First-principles data

According to DFT-PBEsol, the 8-formula-unit anatase TiO2 cell containing 1 Al_Ti and 1 F_O (lowest arrangement found, stress-free, space group Cm, the ideal anatase cell's axes a ≤ b, single domain at 0 K and fixed strain) (remark: the same calculation in r2SCAN+rVV10 missed its lab check) has a large-signal ε_r (E ∥ a, ±1 MV/cm) of 53.4, a P_ind at 1 MV/cm along the less polarizable of +a and −a of 4.64 μC/cm², a dielectric energy density under 1 MV/cm applied in the less polarizable sense along a of 2.29 J/cm³, an induced polarization along the a axis at 1 MV/cm for the softer field polarity of 4.65 μC/cm² and an energy storage density (ESD) at 1 MV/cm in the softer of the ±a directions of 2.29 J/cm³.